Simulation summary

[ωB97M-V//r2SCAN+rVV10] HfF4(100) surface, reaction Hf(CF3COO)4* → Hf vacancy + Hf(CF3COO)4(g) at a top Hf atom (originally bonded to 6 F), 1.52 nm² cell (remark: not checked against measurements; a state may be metastable): E_des(etch product) = 4.76 eV
[RPBE + harmonic transition-state theory on rescaled r2SCAN geometries and vibrations] cubic Mo3Si (Pm-3n), sulfur hopping between interstitial positions, under 1 bar of S2, as if the solution stayed dilute and no compound formed (remark: not checked against measurements): log₁₀ of the permeability Φ (atoms m⁻¹ s⁻¹) at 100 °C = -54.4, log₁₀ of the permeability Φ (atoms m⁻¹ s⁻¹) at 400 °C = -22.1, log₁₀ of the permeability Φ (atoms m⁻¹ s⁻¹) at 800 °C = -7.2
[optB88-vdW//rev-vdW-DF2] W(CO)3* → W(CO)2* + CO* on W(110) (remark: the same calculation in rev-vdW-DF2 missed its lab check; only an estimate, as no saddle converged): transition-state energy relative to the adsorbed reactant = 0.49 eV
[HSE06 ΔSCF on r2SCAN+rVV10 geometries] AlN(0001), with OH on three in four of the top Al atoms and H2O on the rest, Si atom (in ClH2Si; bonded to 2 H and Cl, and to O of the surface) of reacted SiH2Cl2 (split into ClH2Si (on O) and Cl (with no bond to the surface)), coverage 1.00 per nm² (remark: not checked against measurements; the slab has an unscreened polarization field; the surface is metastable, as it has a lower form; other products may be lower): Si 2p3/2 XPS chemical shift vs. Si bonded to 2 H and 2 Cl in SiH2Cl2 vapor = -2.46 eV
[LAK ΔSCF on r2SCAN geometries] amorphous InGaZnO4 (a-InGaZnO4), Ga atom (with a share of the trapped electrons; neighbours O at 1.92, 1.93 and 1.97 Å; nearest metal Zn at 2.63 Å; 1.55 Å from the defect) at an O vacancy holding one H (charge -1; as H on metal; the missing O was bonded to 1 In, 2 Ga and 1 Zn; nearest metals Ga at 1.5 Å, Zn at 1.7 Å, In at 2.4 Å, Ga at 2.5 Å and Ga at 2.9 Å) (remark: not checked against measurements; a learned potential made the glass; it may ionize in a larger cell; metals trap two of the electrons, and in HSE06 such forms are almost never as stable as charge +1; without the cell's charged background, about 0.2 eV higher per unit of positive charge): ΔBE(Ga 2p) relative to the Ga mean in the defect-free film = -0.47 eV
[rev-vdW-DF2] amorphous SiO2 surface carrying 4.1 × 10¹⁴ OH/cm², band of the Si-Cl stretch of Cl bonded to Si (one mode per cell) at the reacting site after the step O-H* + SiMe3Cl → O-SiMe2Cl* + CH4, 1.5 nm² cell (remark: not checked against measurements; one small patch, and a learned potential made the glass; the product may have lower forms; less sure, as it couples to atoms that were held): IR intensity per cell from the dynamic dipole normal to the surface = 2.9 km/mol
[r2SCAN+rVV10] Rh(111) surface carrying 8.0 adsorbed sulfur atoms per nm², with no termination before adsorption, 0.75 nm² cell (remark: r2SCAN+rVV10's magnetism here may be an artefact): average Bader charge of added S at an fcc hollow site, bonded to 3 Rh = -0.23 e, average S-Rh bond length for added S at an fcc hollow site bonded to 3 Rh = 2.249 Å
[rev-vdW-DF2] Co(acac)2 adsorbed on Si-terminated CoSi2(111) precovered with 5.4 Cl per nm², 1.49 nm² cell, acac: acetylacetonate: net QTAIM charge on the adsorbate = -1.03 e, change in work function due to adsorption = -1.03 eV, highest unscaled harmonic adsorbate frequency ω_max = 3104 1/cm
[r²SCAN] HfZrO4 (Pc), nitrogen-for-oxygen substitution, on the O site with 2 Hf + 2 Zr neighbours at a mean 2.19 Å, net spin 1 μB at charge 0 and 0 μB at charge -1, in a metastable form at charge 0 (remark: one charge is never the lowest (negative U); the host also self-traps holes; such barriers missed their lab check, and real ones can be far lower): classical thermal barrier for hole capture from the 1D configuration-coordinate model, starting charge state -1 = 0.00 eV, Marcus barrier for hole capture in charge state -1 = 0.01 eV
[r2SCAN + SOC + Boltzmann transport] α-WB (remark: the same calculation in r2SCAN missed its lab check): ρph along the a axis at 373 K = 19.1 μΩ-cm, phonon-limited electrical resistivity along c at 373 K = 27.3 μΩ-cm, phonon-limited electrical resistivity at 373 K, averaged over directions = 21.3 μΩ-cm
[r2SCAN with HSE06 band edges] GaAl3P4 (P-43m), Si on P's site, an ordered alloy, in the growth that favours it most, with chemical potentials relative to the elements of 0 eV for Si and -1.05 eV for P (remark: not checked against measurements): defect formation energy of the +3 charge state for EF at the valence band edge = 2.12 eV, defect formation energy of the +1 charge state for EF at the valence band edge = 1.54 eV, defect formation energy of the 0 charge state for EF at the valence band edge = 1.79 eV, defect formation energy of the -1 charge state for EF at the valence band edge = 2.53 eV, ΔHf (EF = E_VBM + Eg/2) = 1.38 eV
[r2SCAN on HSE06 geometries] A-type La2O3, cobalt-for-lanthanum substitution, charge +2, spin 3, about Cs symmetry, nucleus: Co with 4 O at 1.79 to 1.84 Å, part of the defect and with the most spin (remark: transition-metal guests' couplings missed their lab check; a lower, rearranged state exists; the orbital term is left out, and may be large; in a test radical the isotropic part was over 25% off the all-electron value): isotropic hyperfine coupling constant of ⁵⁹Co = -94.8 MHz, ⁵⁹Co anisotropic HFCC T (A∥ = a_iso + 2T) = -2.08 MHz
[r2SCAN+rVV10] free-standing rutile (P42/mnm) SnO2(110) slab with 6 cation layers, 2×1 cell, bare, doped with 2 Al for Sn and 1 O vacancy per 43 Å² cell, dopants in the outermost cation layer (remark: not checked against measurements): dopant-induced mean bond-vector change of cation layer 1 (layers counted from the face near the dopants) = 0.55 Å, dopant-induced mean bond-vector change of cation layer 2 (layers counted from the face near the dopants) = 0.03 Å, dopant-induced mean bond-vector change of cation layer 3 (layers counted from the face near the dopants) = 0.02 Å, dopant-induced mean bond-vector change of cation layer 4 (layers counted from the face near the dopants) = 0.01 Å, dopant-induced mean bond-vector change of cation layer 5 (layers counted from the face near the dopants) = 0.00 Å, dopant-induced mean bond-vector change of cation layer 6 (layers counted from the face near the dopants) = 0.00 Å
[r2SCAN on HSE06 geometries] sapphire (Al2O3), magnesium-for-aluminum substitution adjacent to a carbon-for-aluminum substitution, charge +1, spin 1/2, about C1 symmetry, nucleus: O with 4 Al at 1.84 to 1.98 Å, 2.61 Å from the atom with the most spin: ¹⁷O quadrupolar coupling constant CQ = 2.08 MHz, net spin within the atom's Voronoi cell = 0.024 electrons
[PBEsol] single Al adatom at an A step (with a square microfacet) of Os(0001) (remark: the same calculation in r2SCAN+rVV10 missed its lab check on metal adatoms): adatom adsorption energy at the lower step edge, referenced to the isolated atom (negative if bound) = -5.792 eV
[RPBE//r2SCAN+rVV10] dimerized Ge(100)-(2×1) with one terminal Ge-H bond per dimer atom, etch step (*Ge)Ge(OH)3 + H2O(g) + NH3(g) → *GeH + Ge(OH)4(g) + NH3(g) (H2O breaking the last Ge-Ge back bond, with NH3 as the proton's relay; once the site has reacted with 2 H2O), 1.28 nm² cell (remark: r2SCAN+rVV10 missed its lab check on barriers): barrier height ΔE‡ above the adsorbed pre-reaction complex = 1.11 eV, relative TS energy (separated reactants = 0) = 0.65 eV, overall Ea (max. rise from any state to a later one, incl. desorption) = 1.11 eV